Simulation summary

We ran HSE06 on r2SCAN geometries on a Zn atom (bonded to 4 O; 3.97 Å from the defect) at interstitial H (charge -1; as a hydroxyl; nearest metals Zn at 2.5 Å, Ga at 2.6 Å, Ga at 2.6 Å, Zn at 2.7 Å and In at 3.0 Å) in amorphous InGaZnO4 (remark: such values missed their lab check; a learned potential made the glass; it may ionize in a larger cell; metals trap two of the electrons, and in HSE06 such forms are almost never as stable as charge +1; includes a lasting rearrangement of the glass) and found that its C_Q(⁶⁷Zn) is 19.7 MHz.